Calculated properties

According to DFT-r2SCAN, monoclinic ordered Zn$_{0.8}$Hg$_{0.2}$S$_{0.8}$Te$_{0.2}$ in Cm has an electron effective mass of 0.14 m_e.